DFT results

[r2SCAN+U] PuK2CsCl6 [R3, no. 146]: average QTAIM charge of Cs = 0.88 e, average QTAIM charge of K = 0.87 e, average QTAIM charge of Pu = 2.07 e, average QTAIM charge of Cl = -0.78 e
[r2SCAN+rVV10] Mg2Cs2Po3 [C2/m, no. 12]: average QTAIM charge of Cs = 0.76 e, average QTAIM charge of Mg = 1.57 e, average QTAIM charge of Po = -1.55 e
[r2SCAN+rVV10] NpRhRbSe3 [P21/m, no. 11]: average QTAIM charge of Rb = 0.81 e, average QTAIM charge of Rh = 0.05 e, average QTAIM charge of Np = 1.79 e, average QTAIM charge of Se = -0.88 e
[r²SCAN] SrPtS2O8 [C2/m, no. 12]: average QTAIM charge of Sr = 1.74 e, average QTAIM charge of Pt = 1.05 e, average QTAIM charge of S = 4.04 e, average QTAIM charge of O = -1.36 e
[r2SCAN+U+rVV10] Fe2K3Br8 [P-1, no. 2]: average QTAIM charge of K = 0.87 e, average QTAIM charge of Fe = 1.34 e, average QTAIM charge of Br = -0.66 e
[r2SCAN+rVV10] C8H12Cl6N6O2Sn [P-1, no. 2]: average QTAIM charge of Sn = 2.15 e, average QTAIM charge of C = 0.93 e, average QTAIM charge of O = -1.25 e, average QTAIM charge of N = -1.32 e, average QTAIM charge of H = 0.39 e, average QTAIM charge of Cl = -0.63 e
[r²SCAN] ScPdAuIn [F-43m]: average QTAIM charge of Sc = 1.65 e, average QTAIM charge of Pd = -0.90 e, average QTAIM charge of Au = -1.20 e, average QTAIM charge of In = 0.45 e
[r2SCAN+rVV10] C11H11F3N2O3S [P-1, no. 2]: average QTAIM charge of C = 0.41 e, average QTAIM charge of H = 0.06 e, average QTAIM charge of O = -1.31 e, average QTAIM charge of N = -1.30 e, average QTAIM charge of S = 3.34 e, average QTAIM charge of F = -0.67 e
[r2SCAN+rVV10] C15H12N4 [P-1, no. 2]: average QTAIM charge of C = 0.28 e, average QTAIM charge of H = 0.07 e, average QTAIM charge of N = -1.26 e
[r²SCAN] In2Sr5Ge [I4/mcm, no. 140]: average QTAIM charge of Sr = 1.21 e, average QTAIM charge of In = -1.72 e, average QTAIM charge of Ge = -2.60 e
[r2SCAN+U] cubic NiRbF3 [Pm-3m, no. 221]: average QTAIM charge of Rb = 0.90 e, average QTAIM charge of Ni = 1.50 e, average QTAIM charge of F = -0.80 e
[r²SCAN] Mo2AgAcO8 [P-3m1, no. 164]: average QTAIM charge of Ag = 0.75 e, average QTAIM charge of Ac = 2.42 e, average QTAIM charge of Mo = 2.72 e, average QTAIM charge of O = -1.08 e
[r2SCAN+U+rVV10] Ce2NiF10·8H2O [P21/c, no. 14]: average QTAIM charge of Ce = 2.69 e, average QTAIM charge of Ni = 1.43 e, average QTAIM charge of O = -1.24 e, average QTAIM charge of H = 0.64 e, average QTAIM charge of F = -0.71 e
[r²SCAN] Sc2PO [R-3m, no. 166]: average QTAIM charge of Sc = 1.68 e, average QTAIM charge of P = -1.81 e, average QTAIM charge of O = -1.54 e
[r²SCAN] NiTi3Zr3Sb2 [P-62m, no. 189]: average QTAIM charge of Zr = 1.11 e, average QTAIM charge of Ti = 0.94 e, average QTAIM charge of Ni = -2.35 e, average QTAIM charge of Sb = -1.89 e
[r²SCAN] Ir2VTa [P4/mmm, no. 123]: average QTAIM charge of Ta = 1.46 e, average QTAIM charge of V = 1.15 e, average QTAIM charge of Ir = -1.30 e
[r2SCAN+rVV10] LaSAt [R-3m, no. 166]: average QTAIM charge of La = 1.89 e, average QTAIM charge of S = -1.26 e, average QTAIM charge of At = -0.63 e
[r2SCAN+rVV10] NaI2 [C2/c, no. 15]: average QTAIM charge of Na = 0.87 e, average QTAIM charge of I = -0.43 e
[r²SCAN] Rh5MnMg2B2 [P4/mbm, no. 127]: average QTAIM charge of Mg = 1.63 e, average QTAIM charge of Mn = 0.71 e, average QTAIM charge of Rh = -0.80 e, average QTAIM charge of B = 0.00 e
[r2SCAN+rVV10] PdNiS4 [C2/c, no. 15]: average QTAIM charge of Ni = 0.59 e, average QTAIM charge of Pd = 0.38 e, average QTAIM charge of S = -0.24 e
[r²SCAN] SmPN3 [C2/c, no. 15]: average QTAIM charge of Sm = 2.07 e, average QTAIM charge of P = 3.57 e, average QTAIM charge of N = -1.88 e
[r²SCAN] Co2VMg [P4/mmm, no. 123]: average QTAIM charge of Mg = 1.55 e, average QTAIM charge of V = 0.96 e, average QTAIM charge of Co = -1.26 e
[r2SCAN+rVV10] C12H24N2O6S2V [P1, no. 1]: average QTAIM charge of N = -1.14 e, average QTAIM charge of H = 0.14 e, average QTAIM charge of V = 2.07 e, average QTAIM charge of C = 0.35 e, average QTAIM charge of O = -1.19 e, average QTAIM charge of S = -0.04 e
[r²SCAN] BiRuSc2 [P4/mmm, no. 123]: average QTAIM charge of Sc = 1.44 e, average QTAIM charge of Ru = -1.98 e, average QTAIM charge of Bi = -0.91 e